With r2SCAN+rVV10, we obtain for a pseudomorphic Fe overlayer on Ta(110) (3-ML overlayer) a work function (WF) of 4.13 eV, a d_min(first layer–Ta_sub) of 2.59 Å, a Bader charge per atom in the first layer of -0.23 e, an abs(m_s) per atom in the topmost layer, Hirshfeld partitioning of 3.16 Bohr magnetons and a d-band center of the top layer relative to the Fermi level of -1.19 eV.

With rev-vdW-DF2, we obtain for an adlayer of NH2 on Ir(211) (1.09 nm² cell) a Φ at 0.9 adsorbates per nm² of 4.97 eV, an average Bader charge per adsorbate at a coverage of 0.9 nm⁻² of -0.22 e, a Φ at 3.7 adsorbates per nm² of 3.51 eV, an average Bader charge per adsorbate at a coverage of 3.7 nm⁻² of -0.26 e, a Φ at 5.5 adsorbates per nm² of 2.81 eV and an average Bader charge per adsorbate at a coverage of 5.5 nm⁻² of -0.28 e.

With DFT-r2SCAN, we obtain for a free-standing 0.77 nm thick (100) film of NiSi [Pnma] (12 atomic layers, both faces Si-terminated and cut 0.87 Å above the next Ni layer, with 5.4 Cl atoms/nm² adsorbed in an ordered layer on the top face) (remark: this method missed its lab check on elements' work functions) a mean work function φ (upper and lower surfaces) of 4.80 eV.

With rev-vdW-DF2, we obtain for adsorbed AlF on the Al/Co-terminated (110) surface of CoAl (supercell area of 0.91 nm²) a Φ at 9.9 adsorbates per nm² of 4.73 eV, an average Bader charge per adsorbate at a coverage of 9.9 nm⁻² of 0.53 e, a Φ at 11.0 adsorbates per nm² of 4.77 eV, an average Bader charge per adsorbate at a coverage of 11.0 nm⁻² of 0.59 e, a Φ at 12.1 adsorbates per nm² of 4.89 eV and a Φ at 13.2 adsorbates per nm² of 4.57 eV.

With r2SCAN+rVV10, we obtain for one Fe atom on free-standing graphene with a single C vacancy (where it lands, in a periodic sheet of 71 atoms) an E_vac − E_F on the atom's side of 4.05 eV.

Calculations on a free-standing 2.98 nm thick (100) film of Ta [Im-3m] (18 atomic layers) with PBEsol on rescaled r2SCAN geometries (remark: this method missed its lab check on elements' work functions) yield a WF of 3.90 eV.

With rev-vdW-DF2, we obtain for layer of P adatoms on the (110) surface of CoSi2 with mixed Co-Si termination (supercell area of 1.21 nm²) a Φ at 0.8 adsorbates per nm² of 5.07 eV, an average Bader charge per adsorbate at a coverage of 0.8 nm⁻² of -0.78 e, a Φ at 2.5 adsorbates per nm² of 5.05 eV, an average Bader charge per adsorbate at a coverage of 2.5 nm⁻² of -0.74 e, a Φ at 4.9 adsorbates per nm² of 5.26 eV and an average Bader charge per adsorbate at a coverage of 4.9 nm⁻² of -0.45 e.

Calculations on Cl-adsorbed cubic TaN(100) (θ = 5.2 Cl/nm², initially adsorbate-free surface) (0.77 nm² supercell) with r2SCAN+rVV10 (remark: r2SCAN+rVV10's magnetism here may be an artefact; the starting surface has a lower form) yield a work function (WF) of 5.71 eV and a work-function difference, modified minus unmodified surface of 2.59 eV.

Calculations on Cl-covered Pt(111) at a coverage of 1.2 Cl atoms/nm², starting from the clean surface (0.80 nm² supercell) with rev-vdW-DF2//r2SCAN+rVV10 (remark: r2SCAN+rVV10 missed its lab check on level shifts; r2SCAN+rVV10's magnetism here may be an artefact) yield a work function (WF) of 5.71 eV and a work-function difference, modified minus unmodified surface of -0.22 eV.

Calculations on an isolated [100] wire in vacuum, 1.06 nm in diameter, of Ag [Fm-3m] (21 atoms per unit cell) with RPBE on rescaled r2SCAN geometries (remark: this method missed its lab check on elements' work functions) yield a WF of 3.93 eV.

Calculations on a free-standing 1.08 nm thick (0001) film of Os [P63/mmc] (5 atomic layers) with PBEsol on rescaled r2SCAN geometries (remark: this method missed its lab check on elements' work functions) yield a WF of 5.39 eV.

With rev-vdW-DF2, we obtain for atomic O adlayer on Ru(10-15) (supercell area of 1.35 nm²) a Φ at 14.8 adsorbates per nm² of 6.89 eV, an average Bader charge per adsorbate at a coverage of 14.8 nm⁻² of -0.73 e, a Φ at 17.7 adsorbates per nm² of 7.48 eV and an average Bader charge per adsorbate at a coverage of 17.7 nm⁻² of -0.73 e.

Calculations on a rhodium film strained to the in-plane lattice constant of monolayer MoS2 (3-ML overlayer) with r2SCAN+rVV10 yield a work function (WF) of 4.57 eV, a d_min(first layer–S_sub) of 2.27 Å, a Bader charge per atom in the first layer of 0.14 e, an abs(m_s) per atom in the topmost layer, Hirshfeld partitioning of 1.48 Bohr magnetons and a d-band center of the top layer relative to the Fermi level of -1.60 eV.

Calculations on Br-covered Cu(111) at a coverage of 4.6 Br atoms/nm², starting from the clean surface (0.66 nm² supercell) with r2SCAN+rVV10 (remark: this method missed its lab check on level shifts) yield a work function (WF) of 5.05 eV and a work-function difference, modified minus unmodified surface of 0.10 eV.

Calculations on S-covered Al(111) at a coverage of 14.5 S atoms/nm², starting from the clean surface (0.83 nm² supercell) with r2SCAN+rVV10 (remark: a rebuilt layer, which a real surface needn't reach; this method missed its lab check on level shifts) yield a work function (WF) of 4.06 eV and a work-function difference, modified minus unmodified surface of -0.13 eV.

With PBEsol on rescaled r2SCAN geometries, we obtain for an isolated [100] wire in vacuum, 0.96 nm in diameter, of IrAl [Pm-3m] (16 atoms per unit cell, composition Al8Ir8) (remark: this method missed its lab check on elements' work functions) a WF of 4.62 eV.

Calculations on a pseudomorphic Mo overlayer on Rh(110) (1-ML overlayer) with r2SCAN+rVV10 (remark: the slab's magnetism may be an artefact) yield a work function (WF) of 4.03 eV, a d_min(first layer–Rh_sub) of 2.55 Å, a Bader charge per atom in the first layer of 0.58 e, an abs(m_s) per atom in the topmost layer, Hirshfeld partitioning of 0.01 Bohr magnetons and a d-band center of the top layer relative to the Fermi level of -0.34 eV.

Calculations on a pseudomorphic V overlayer on Au(110) (3-ML overlayer) with r2SCAN+rVV10 yield a work function (WF) of 4.03 eV, a d_min(first layer–Au_sub) of 2.74 Å, a Bader charge per atom in the first layer of 0.57 e, an abs(m_s) per atom in the topmost layer, Hirshfeld partitioning of 2.18 Bohr magnetons and a d-band center of the top layer relative to the Fermi level of 0.86 eV.

Calculations on an isolated [0001] wire in vacuum, 0.48 nm in diameter, of MoP [P-6m2] (4 atoms per unit cell, composition Mo2P2) with RPBE on rescaled r2SCAN geometries (remark: this method missed its lab check on elements' work functions; partly reconstructed from the ideal cut; counted from a Fermi level inside its gap) yield a WF of 3.70 eV.

Calculations on a pseudomorphic Rh overlayer on Au(100) (3-ML overlayer) with r2SCAN+rVV10 yield a work function (WF) of 4.92 eV, a d_min(first layer–Au_sub) of 2.81 Å, a Bader charge per atom in the first layer of 0.06 e, an abs(m_s) per atom in the topmost layer, Hirshfeld partitioning of 0.60 Bohr magnetons and a d-band center of the top layer relative to the Fermi level of -1.53 eV.

Calculations on a free-standing 0.56 nm diameter [111] nanowire of RuSi [Pm-3m] (10 atoms per repeat, as Ru5Si5) with DFT-r2SCAN (remark: this method missed its lab check on elements' work functions; magnetic here, unlike the bulk, perhaps spuriously) yield a WF of 4.48 eV.

With PBEsol on rescaled r2SCAN geometries, we obtain for a free-standing (100) nanofilm (thickness 1.71 nm) of PtAl [P213] (14 atomic layers, both surfaces Al/Pt-terminated and cleaved 0.92 Å above the next Al/Pt layer) (remark: this method missed its lab check on elements' work functions) a WF of 4.51 eV.

Calculations on O adatoms on the Ni-terminated (100) surface of δ-Ni2Si (axes b < a < c) (supercell area of 1.05 nm²) with rev-vdW-DF2 (remark: the surface itself rearranges; may be far too high, as forms that rebuild the surface were set aside) yield a Φ at 12.4 adsorbates per nm² of 6.74 eV, an average Bader charge per adsorbate at a coverage of 12.4 nm⁻² of -1.36 e, a Φ at 13.4 adsorbates per nm² of 7.05 eV and an average Bader charge per adsorbate at a coverage of 13.4 nm⁻² of -1.35 e.

Calculations on an adsorbed layer of NO on Si-terminated Mo3Si(110) (supercell area of 1.35 nm²) with rev-vdW-DF2 (remark: at best metastable in rev-vdW-DF2; a forced packing, past saturation) yield a Φ at 17.7 adsorbates per nm² of 6.33 eV and an average Bader charge per adsorbate at a coverage of 17.7 nm⁻² of -0.64 e.

With rev-vdW-DF2, we obtain for adsorbed SiF on the Co/Si-terminated (100) surface of CoSi (supercell area of 1.17 nm²) a Φ at 0.9 adsorbates per nm² of 5.08 eV, an average Bader charge per adsorbate at a coverage of 0.9 nm⁻² of 0.16 e, a Φ at 3.4 adsorbates per nm² of 5.62 eV, an average Bader charge per adsorbate at a coverage of 3.4 nm⁻² of 0.17 e, a Φ at 5.1 adsorbates per nm² of 5.92 eV and an average Bader charge per adsorbate at a coverage of 5.1 nm⁻² of 0.17 e.

Calculations on an adlayer of cod on Si-terminated IrSi(011) (axes b < a < c) (1.57 nm² cell, cod: 1,5-cyclooctadiene) with rev-vdW-DF2 (remark: at best metastable in rev-vdW-DF2; a forced packing, past saturation) yield a Φ at 5.1 adsorbates per nm² of 4.00 eV and an average Bader charge per adsorbate at a coverage of 5.1 nm⁻² of -0.69 e.

With r2SCAN+rVV10, we obtain for a single Re adatom on substrate-free graphene with a Stone-Wales defect (adsorption site, 72-atom periodic sheet) an E_vac − E_F on the atom's side of 4.27 eV.

With rev-vdW-DF2, we obtain for surface-bound CH2CHCHCH2 on the (110) facet of molybdenum (supercell area of 1.12 nm²) a Φ at 0.9 adsorbates per nm² of 4.28 eV, an average Bader charge per adsorbate at a coverage of 0.9 nm⁻² of -1.16 e, a Φ at 1.8 adsorbates per nm² of 3.86 eV, an average Bader charge per adsorbate at a coverage of 1.8 nm⁻² of -1.16 e, a Φ at 2.7 adsorbates per nm² of 3.52 eV and an average Bader charge per adsorbate at a coverage of 2.7 nm⁻² of -1.15 e.

Calculations on surface-bound SiF on the (110) facet of tungsten (supercell area of 1.14 nm²) with rev-vdW-DF2 (remark: a forced packing, past saturation) yield a Φ at 14.1 adsorbates per nm² of 6.25 eV and an average Bader charge per adsorbate at a coverage of 14.1 nm⁻² of -0.11 e.

Calculations on pseudomorphic Co on Fe(100) (3 monolayers) with r2SCAN+rVV10 yield a work function (WF) of 4.09 eV, a d_min(first layer–Fe_sub) of 2.43 Å, a Bader charge per atom in the first layer of -0.14 e, an abs(m_s) per atom in the topmost layer, Hirshfeld partitioning of 2.03 Bohr magnetons and a d-band center of the top layer relative to the Fermi level of -1.85 eV.

Calculations on a free-standing 2.38 nm thick (111) film of Au [Fm-3m] (10 atomic layers) with DFT-r2SCAN (remark: this method missed its lab check on elements' work functions) yield a WF of 5.15 eV.

Calculations on an adlayer of AlCl on Al-terminated RuAl(100) (1.07 nm² cell) with rev-vdW-DF2 yield a Φ at 0.9 adsorbates per nm² of 3.96 eV, an average Bader charge per adsorbate at a coverage of 0.9 nm⁻² of -0.70 e, a Φ at 3.7 adsorbates per nm² of 4.44 eV, an average Bader charge per adsorbate at a coverage of 3.7 nm⁻² of -0.40 e, a Φ at 4.7 adsorbates per nm² of 4.27 eV and an average Bader charge per adsorbate at a coverage of 4.7 nm⁻² of -0.26 e.